First-principles data

| Formula | Space group | System | Theory | Remark | Result |
|---|---|---|---|---|---|
| tetragonal NbRh<sub>2</sub>Co intermetallic | P4/mmm, No. 123 | - | SevenNet-0 (machine-learned potential) | - | formation energy -0.37 eV/atom |
| tetragonal Nb<sub>4</sub>TaC<sub>5</sub> (niobium tantalum carbide) | I4/m, No. 87 | - | LDA | - | density of states within about 0.2 eV of the Fermi level 0.364 states/eV per atom |
| BeZn4Te5 | I-4 | on the lattice of BeCd4Te5 | PBEsol | - | shear modulus (Hill average) 21.65 GPa; Young's modulus (Hill average) 49.49 GPa; elastic constant C11 48.77 GPa; elastic constant C12 8.83 GPa; elastic constant C13 11.65 GPa |
| corundum-type In<sub>2</sub>O<sub>3</sub> | - | -4.5% strain along the [1-100] axis, no transverse cell relaxation | PET-MAD-S 1.6+D3(BJ) (machine-learned potential) | - | energy relative to the unstrained cell 25.64 meV/atom; uniaxial stress, positive in tension -14.88 GPa |
| monoclinic Hf<sub>5</sub>TiRh<sub>8</sub>In<sub>2</sub> intermetallic | P2/m, No. 10 | +1.2% (100) biaxial strain | r2SCAN | - | lattice constant a 7.872 Å; lattice constant b 4.563 Å; lattice constant c 8.149 Å; density 12.13 g/cm³; mean distance to the nearest neighbour 2.672 Å; shortest distance from In to its first shell of neighbours 2.774 Å |
| hexagonal Mg<sub>7</sub>Pb intermetallic | P-6m2, No. 187 | - | MACE-MPA-0 (machine-learned potential) | without LO-TO splitting | highest zone-center phonon frequency 216 cm-1 |
| trigonal Pb<sub>4</sub>Hg<sub>2</sub>S<sub>5</sub>Se | P3m1, No. 156 | - | PBEsol | doubtful: the gap is so narrow that the bands may be inverted | hole mass (harmonic mean over directions) 0.791 m_e |
| monoclinic SbAlO<sub>3</sub> | Cm, No. 8 | - | HSE06 | - | computed smallest direct gap 3.994 eV; median energy of the optical transitions 8.765 eV |
| tetragonal MnPd intermetallic | P4/mmm, No. 123 | at a pressure of 3 GPa | PBEsol+SOC | not the ground state | net magnetic moment 2.16 μB/atom |
| triclinic CH<sub>3</sub>F<sub>2</sub>NOS | P-1, No. 2 | +2% (100) biaxial strain | HSE06+BSE | - | binding energy of the lowest direct exciton 3.114 eV; energy of the lowest bright exciton 5.257 eV; refractive index at 589 nm with excitons 1.570 |
| SrMgAl4 | P6/mmm | on the lattice of SrMgGa4 | LDA | - | computed band gap 0.00 eV |
| tetragonal Y<sub>3</sub>Ru<sub>2</sub>Al intermetallic | P4/mmm, No. 123 | with the lattice vectors of Y<sub>3</sub>Ru<sub>2</sub>In | PET-OMat-S (machine-learned potential) | - | elastic constant C44 32.04 GPa; Poisson's ratio (Hill average) 0.295; longitudinal speed of sound in a polycrystal 4.287 km/s; transverse speed of sound in a polycrystal 2.313 km/s; elastic Debye temperature 273.5 K |
| tetragonal BaCu<sub>2</sub>P<sub>2</sub> (barium copper phosphide) | I4/mmm, No. 139 | - | PBEsol | - | volume 18.6 Å³/atom |
| MnCu4S5 | I-4 | +2% biaxial strain in the (001) plane, other dimensions held | HSE06 | - | net magnetic moment 0.10 μB/atom |
| Mo2VReS8 | Imm2, no. 44 | - | PET-OMat-S+D3(BJ) (machine-learned potential) | - | formation energy -0.95 eV/atom |
| rhombohedral HgCd<sub>3</sub>TeSe<sub>3</sub> | R3m, No. 160 | - | HSE06 | - | formation energy -0.60 eV/atom |
| orthorhombic CrCo<sub>2</sub> intermetallic | Cmcm, No. 63 | - | r2SCAN+rVV10 | doubtful: a missing or small moment may come from starting with too little spin, or none | formation energy 0.28 eV/atom |
| tetragonal Ti<sub>5</sub>Nb<sub>4</sub>Al intermetallic | P4/mmm, No. 123 | - | r2SCAN+SOC | - | volume 17.2 Å³/atom |
| U4B3C5 | Pmm2 | - | r2SCAN | - | computed band gap 0.00 eV |
| tetragonal CuSn<sub>2</sub>O<sub>3</sub> (copper tin oxide) | P4mm, No. 99 | with the lattice vectors of CdSn<sub>2</sub>O<sub>3</sub> | r2SCAN+D3(BJ) | - | density of states within about 0.4 eV of the Fermi level 0.273 states/eV per atom |
| AgGa4AlSe8 | P-42m | - | HSE06 | doubtful: it includes the strain energy of another functional's geometry | formation energy -0.71 eV/atom |
| tetragonal WRhNi<sub>2</sub> intermetallic | I4/mmm, No. 139 | -1.5% (100) biaxial strain | MN15-L | - | computed band gap 0.00 eV |
| tetragonal ZrRu<sub>2</sub>Si<sub>3</sub> (zirconium ruthenium silicide) | I4/mmm, No. 139 | - | optPBE-vdW | - | volume 16.5 Å³/atom |
| TaNb3AsP3 | Cm | at 5 GPa | PBEsol | - | density of states within about 0.2 eV of the Fermi level 0.135 states/eV per atom |